First-principles data

We ran r2SCAN on the (22-1) facet of CdNiGe2O6 in C2/c and found that its surface energy per unit area is 1.03 J m⁻².

When the (101) facet of Cd2V2O7 in I41md is calculated with r2SCAN+U (remark: may be polar), the surface energy per unit area is 0.93 J m⁻².

When ScTa2O6 in P321 is calculated with r2SCAN, the site magnetic moment (max.) is 0.21 Bohr magnetons, the volume magnetization μ_0M is 0.11 T, the absolute value of the spin polarization at E_F is 62 % and the energy gain of the FM state over the most stable alternative spin configuration is 5 meV per magnetic atom.

We ran r2SCAN on the (001) facet of CsSc4Ir2Sn2 in P4/mmm and found that its surface energy per unit area is 0.26 J m⁻².

When AgPdTe4 in P-3m1 is calculated with a learned potential, on slabs that it relaxed and DFT didn't, the ⟨γ⟩_Wulff (MLIP-relaxed slabs, not DFT-relaxed) is 0.45 J m⁻², the surface area share of the dominant form in the equilibrium morphology (slabs relaxed by ML potential, not DFT) is 40 %, the equilibrium crystal shape (ECS) flatness (slabs relaxed by ML potential, not DFT) is 1.05, the elongation of the equilibrium crystal shape from slabs relaxed with a machine-learned potential rather than DFT is 1 and the sphericity of the equilibrium crystal shape from slabs relaxed with a machine-learning potential rather than DFT is 0.92.

We ran r2SCAN on Al2TaVN4 in Pmmn and found that its magnetization M is 0.00 Bohr magnetons per atom.

When Y3IrO6 in R-3 is calculated with the study of doping limits (r2SCAN, against HSE06's band edges), the p-type pinning energy relative to the VBM is -1.34 eV and the n-type pinning energy below the CBM is 2.89 eV.

When NaLiNd7Al3O16 in Cm is calculated with r2SCAN, the enthalpy of formation is -3.37 eV per atom.

When NaBiTi2O6 in I4mm is calculated with r2SCAN, averaged at 300 K, over all directions, the average effective mass of holes is 1.58 mₑ.

When Er5Pd2Au in P4/ncc is calculated with r2SCAN, the bulk elastic modulus is 71 GPa.

When TiPd2CuIn2 in P-3m1 is calculated with HSE06, the calculated band gap is 0.00 eV.

We ran r2SCAN on Mg3B14C6N8 in P-3 and found that its enthalpy of formation is -0.71 eV per atom.